Formula; Symmetry; Functional; Result
cobalt iridium silicide (CoIr3Si4); Pm; PBEsol; "mean distance from Ir to its 6 nearest neighbours 2.450 Å; mean distance from Co to its 6 nearest neighbours 2.363 Å"
WIr3O8; P2/m; PBE; mean distance from Ir to its 6 nearest neighbours 2.014 Å